First-principles data

PBE+U predicts that Ba2MnInF9 (P2_1, monoclinic) has an a of 6.079 Å, a cell parameter along the b axis of 7.925 Å, a lattice constant c of 9.196 Å and an angle β between the conventional lattice vectors a and c of 93.30 °.
PBE gives MgHgSeTe (Pmm2, orthorhombic) a formation enthalpy of -0.60 eV/atom.